MgMn2SnO6 (space group R3, No. 146), neutral Mn vacancy defect (Vac_Mn) (site 1 of 2), 40-atom cell, from the pure elements
functional: r2SCAN
E_f: 3.98 eV

neptunium dioxide (space group Fm-3m, No. 225)
functional: PBEsol+SOC
maximum spin magnetic moment on a single atom: 2.743 μ_B
maximum absolute local orbital moment: 2.398 μ_B